Simulation summary

1. a-InGaZnO₄ obtained at a quenching rate of 3 K ps⁻¹, O atom (neighbours Zn at 1.85 Å (which has 4 O), Ga at 1.91 Å (5 O), In at 2.21 Å (6 O); 2.18 Å from the defect) at an O vacancy holding one H (charge +1; as H on metal; the missing O was bonded to 1 In, 1 Ga and 2 Zn; nearest metals Ga at 1.9 Å, Zn at 2.1 Å, Zn at 2.5 Å, In at 2.6 Å and Ga at 3.5 Å): DFT-r2SCAN (remark: such values missed their lab check; a learned potential made the glass) quadrupole coupling C_Q of ¹⁷O -2.51 MHz, field-gradient asymmetry η 0.45